According to GGA-PBEsol, orthorhombic Ti₃Ir₂CoGa₂Al (space group No. 38) has a density of states within about 0.4 eV of the Fermi level of 0.615 states/eV per atom, a spin polarisation near the Fermi level of 2.97 % and a largest spin moment on one atom of 0.238 μB.
According to HSE, a tetragonal Rh₄CoAl₅(101) slab (space group No. 123) (thickness t = 11.6 Å) has a work function of 3.62 eV.